Computed values

At the r2SCAN+rVV10 level, a (100) slab in vacuum with 6 cation layers cleaved from bulk θ-Al2O3 (space group C2/m) (indexed with a = 11.8 Å, b = 2.9 Å, c = 5.6 Å, (2×1) slab, each surface with 3 adsorbed H2O per 33 Å²) (remark: not checked against measurements; some molecules are loosely bound and turn easily; sensitive to the arrangement of H) shows an absolute difference in E_vac between the top and bottom surfaces of 0.00 eV and a shift in bulk-based ionization potential from the bare-slab value (averaged over both surfaces) of -1.55 eV.
At the PBEsol on r2SCAN+rVV10 geometries level, a slab model of the orthorhombic Pca21 Hf0.5Zr0.5O2 (010) surface (free-standing, 6 cation layers) (P ∥ c, alternating Hf/Zr planes, 1 HF(ads)/27 Å² on each face) (remark: not checked against measurements; sensitive to the arrangement of H) shows an absolute difference in E_vac between the top and bottom surfaces of 0.00 eV.
At the r2SCAN on r2SCAN+rVV10 geometries level, a free-standing ZrO2 slab (parent phase: monoclinic P21/c, orientation: (001), cation layers: 6) (H2O coverage of 4 per 27 Å² on each side) (remark: not checked against measurements; some molecules are loosely bound and turn easily; sensitive to the arrangement of H) shows an absolute difference in E_vac between the top and bottom surfaces of 0.01 eV.
At the LDA on r2SCAN+rVV10 geometries level, a free-standing (001) film of 6 cation layers cut from brookite (Pbca) TiO2 (indexed on a 9.2 × 5.4 × 5.1 Å cell, with 2 × (O replaced by NH) on each face per 50 Å² cell) (remark: not checked against measurements; sensitive to the arrangement of H) shows an absolute difference in E_vac between the top and bottom surfaces of 0.01 eV.
According to r2SCAN+rVV10, a free-standing HfO2 slab (parent phase: monoclinic P21/c, orientation: (111), cation layers: 5) (H2O coverage of 4 per 49 Å² on each side) (remark: not checked against measurements; sensitive to the arrangement of H) has an absolute difference in E_vac between the top and bottom surfaces of 0.00 eV and a shift in bulk-based ionization potential from the bare-slab value (averaged over both surfaces) of -1.06 eV.
According to r2SCAN+rVV10, a free-standing (110) film of 4 cation layers cut from rutile (P42/mnm) GeO2 (2×1 cell, with 4 H2O taken up on each face per 36 Å² cell) (remark: not checked against measurements; some molecules are loosely bound and turn easily; sensitive to the arrangement of H) has an absolute difference in E_vac between the top and bottom surfaces of 0.01 eV and a shift in bulk-based ionization potential from the bare-slab value (averaged over both surfaces) of -2.21 eV.
According to r2SCAN on r2SCAN+rVV10 geometries, a free-standing fluorite (Fm-3m) CeO2(111) slab with 5 cation layers (NH3 coverage of 1 per 51 Å² on each side) (remark: not checked against measurements; sensitive to the arrangement of H) has an absolute difference in E_vac between the top and bottom surfaces of 0.00 eV.